Si (Fd3̄m), ordered alloy with carbon at a site fraction x = 1/16 on the silicon sublattice, Si₁₅C (F4̄3m), uncharged cell, pure shear stress on (111) along [112̄], other stresses zero / r2SCAN / strain energy (at 21% shear strain): 124.9 meV/atom / strain energy (at 24.5% shear strain): 160.3 meV/atom / strain energy (at 28% shear strain): 197.1 meV/atom / strain energy (at 31.5% shear strain): 234.8 meV/atom / strain energy (at 35% shear strain): 272.1 meV/atom